Computed values

HfN (P63mc, hexagonal) / DFT (PBE) / DOS within ~0.2 eV of EF: 0.733 states/eV per atom / average band velocity magnitude at EF: 3.679 10⁵ m/s / energy per atom referenced to the P63/mmc structure: 417.9 meV atom⁻¹
Ni2SiAl (P4/mmm) / DFT (r2SCAN) / DOS within ~0.2 eV of EF: 0.260 states/eV per atom / average band velocity magnitude at EF: 8.076 10⁵ m/s
Mo2WZrN4 (P2/m, monoclinic) / DFT (PBE) / DOS within ~0.2 eV of EF: 0.461 states/eV per atom
TiCo (Pm-3m, cubic), in the unit cell of CoFe / DFT (PBEsol) / DOS within ~0.2 eV of EF: 1.145 states/eV per atom / average band velocity magnitude at EF: 3.725 10⁵ m/s / largest local spin magnetic moment μ_spin: 0.002 μ_B
Sn2NiCu2Ag3 (Pmm2, orthorhombic), under biaxial strain of -2.25% in the (001) plane / r²SCAN+rVV10 / DOS within ~0.2 eV of EF: 0.329 states/eV per atom
GaAuScHf (F-43m, cubic), in the unit cell of LuScAuGa / LDA (VWN) / DOS within ~0.2 eV of EF: 1.294 states/eV per atom / average band velocity magnitude at EF: 2.007 10⁵ m/s
PtNi3Si4 (Pm) / DFT (PBEsol) / DOS within ~0.2 eV of EF: 0.288 states/eV per atom
TiPrO3 (R-3c, rhombohedral), under biaxial strain of -1% in the (0001) plane / DFT (PBE) / DOS within ~0.2 eV of EF: 1.122 states/eV per atom / spin polarization near the Fermi level: 72.76 % / largest local spin magnetic moment μ_spin: 2.181 μ_B / energy difference ΔE with respect to the unstrained lattice: 2.490 meV atom⁻¹ / average in-plane stress (tensile positive): -3.165 GPa; vs experiment: unstrained TiPrO3 (phase not stated): ordered moment 1.35 μB (for Pr, 7 K, neutron diffraction)
AlPbGeH (P3m1, trigonal), +3% [0001] uniaxial strain / PBE+SOC / DOS within ~0.2 eV of EF: 0.144 states/eV per atom
fcc In / DFT (PBEsol) / DOS within ~0.2 eV of EF: 0.470 states/eV per atom / elastic stiffness coefficient c11: 44.19 GPa / elastic stiffness coefficient c12: 44.51 GPa / elastic stiffness coefficient c44: 10.51 GPa
Ni2Pd3MnFe2 (Amm2, orthorhombic) / vdW-DF2 (remark: not the ground state) / DOS within ~0.2 eV of EF: 1.007 states/eV per atom / spin polarization near the Fermi level: -71.99 % / largest local spin magnetic moment μ_spin: 3.825 μ_B
NiPtGeSi (Pm) / AM05 / DOS within ~0.2 eV of EF: 0.271 states/eV per atom
TlCu2Se2 (I4/mmm, tetragonal) / revPBE / DOS within ~0.2 eV of EF: 0.568 states/eV per atom
InSn3 (Fm-3m), +1.6% uniaxial strain along [111] / DFT-LDA / DOS within ~0.2 eV of EF: 0.568 states/eV per atom
KSnPBr2 (P-6m2) / DFT (PBEsol) (remark: doubtful) / DOS within ~0.2 eV of EF: 0.561 states/eV per atom
V2Ti (Fd-3m, cubic) / DFT-LDA / DOS within ~0.2 eV of EF: 2.384 states/eV per atom